Calculated properties

According to WC, In₃AlNSb₃ [P3m1, #156] (in the unit cell of In₃AlNAs₃) has a density of states within about 0.2 eV of the Fermi level of 0.172 states/eV per atom.

At the PBEsol+SOC level, Fe₂In₃ [P-3m1, #164] (under biaxial strain of +2% in the (0001) plane, other dimensions fixed) shows a density of states within about 0.2 eV of the Fermi level of 0.546 states/eV per atom, a largest spin moment on one atom of 2.295 μB and a largest orbital moment on one atom, in size of 0.105 μB.

At the vdW-DF-cx level, CeGa [Cmcm, #63] shows a density of states within about 0.2 eV of the Fermi level of 3.236 states/eV per atom, a mean Fermi velocity of 0.714 10⁵ m/s, a spin polarisation near the Fermi level of 71.37 % and a largest spin moment on one atom of 0.713 μB.

According to LDA, CoNiSi₂ [P2₁/m, #11] has a density of states within about 0.2 eV of the Fermi level of 0.379 states/eV per atom, a spin polarisation near the Fermi level of -26.37 % and a largest spin moment on one atom of 0.337 μB.

At the rev-vdW-DF2 level, MoPt₃ [Pm-3m, #221] shows a density of states within about 0.2 eV of the Fermi level of 1.129 states/eV per atom, a mean Fermi velocity of 2.965 10⁵ m/s, a spin polarisation near the Fermi level of 17.94 %, a shear modulus (Hill average) of 104.4 GPa, a Young's modulus (Hill average) of 276.4 GPa and an elastic constant C11 of 362.7 GPa.

At the LDA level, BaMgCu₂P₂ [P-3m1, #164] ((10-10) plane strained biaxially by +1.5%) shows a density of states within about 0.2 eV of the Fermi level of 0.123 states/eV per atom.

At the r2SCAN+D3(BJ) level, Ti₃S₃SeTe₂ [Cm, #8] (in the unit cell of Mo₃S₃SeTe₂) shows a density of states within about 0.2 eV of the Fermi level of 0.352 states/eV per atom.

At the WC level, ScAuHg [P4/mmm] shows a density of states within about 0.2 eV of the Fermi level of 0.497 states/eV per atom.

According to MS-B86bl, VNi [Amm2, #38] has a density of states within about 0.2 eV of the Fermi level of 1.374 states/eV per atom.

At the LDA level, ordered Hf₀.₅Zr₀.₅N [P-6m2, #187] (P-6m2 symmetry prior to optimization) shows a density of states within about 0.2 eV of the Fermi level of 0.269 states/eV per atom.

At the HSE06 level, alpha-Ti [P6₃/mmc, #194] ([0001], [11-20] shear strain component = +2.25%) (remark: doubtful: the average over energy may be far from the value at the Fermi level itself, and can even change the other way) shows a density of states within about 0.2 eV of the Fermi level of 0.527 states/eV per atom.

According to r2SCAN-L, Ti₂Co [I4/mmm, #139] has a density of states within about 0.2 eV of the Fermi level of 0.791 states/eV per atom, a mean Fermi velocity of 3.296 10⁵ m/s, a spin polarisation near the Fermi level of -2.83 % and a largest spin moment on one atom of 0.793 μB.

At the WC level, PdAu5Ag4 [Cmmm] shows a density of states within about 0.2 eV of the Fermi level of 0.272 states/eV per atom.

At the r2SCAN-L level, Bi5CN4 [I4/m] (remark: doubtful: it relaxed to a cell whose proportions differ from the given one's by over 8%) shows a density of states within about 0.2 eV of the Fermi level of 0.131 states/eV per atom.

According to PBEsol, TaTi5Fe2 [P-4m2] has a density of states within about 0.2 eV of the Fermi level of 1.409 states/eV per atom.

According to optB86b-vdW, Ta₅Mn₄Ni [P4/mmm, #123] ((001) plane strained biaxially by +3%) (remark: doubtful) has a density of states within about 0.2 eV of the Fermi level of 0.626 states/eV per atom.

At the rMS-RPBEl level, Mo₂ZrSe₅Te [P3m1, #156] shows a density of states within about 0.2 eV of the Fermi level of 0.353 states/eV per atom.

According to r2SCAN, Sc₂FeRu₃C₂P₂ [Cm, #8] ((100) plane strained biaxially by -1.6%) has a density of states within about 0.2 eV of the Fermi level of 0.386 states/eV per atom, an energy relative to the unstrained cell of 5.857 meV/atom and a mean in-plane stress, positive in tension of -4.250 GPa.

At the HSE06 level, WC [P4/nmm] shows a density of states within about 0.2 eV of the Fermi level of 0.378 states/eV per atom and a mean Fermi velocity of 9.055 10⁵ m/s.

According to PBEsol, Lu2Pd3ZnSi4 [P-4m2] (remark: doubtful) has a density of states within about 0.2 eV of the Fermi level of 0.311 states/eV per atom.

According to N12, Pb₂BeSnTe₄ [P2/m, #10] has a density of states within about 0.2 eV of the Fermi level of 0.089 states/eV per atom.

According to PBEsol, Bi₂O₂Te [I4/mmm, #139] (under uniaxial strain of +1% in the [110] direction) has a density of states within about 0.2 eV of the Fermi level of 0.058 states/eV per atom, an energy relative to the unstrained cell of 0.763 meV/atom and a uniaxial stress, positive in tension of 1.355 GPa.

At the TASK level, CaMgMnGa₂ [P4/mmm, #123] shows a density of states within about 0.2 eV of the Fermi level of 0.434 states/eV per atom, a spin polarisation near the Fermi level of 0.38 % and a largest spin moment on one atom of 2.896 μB.

According to HSE06, Pt₅Sn₂ [P4/mmm, #123] (under uniaxial strain of +2% in the [110] direction) has a density of states within about 0.2 eV of the Fermi level of 0.155 states/eV per atom.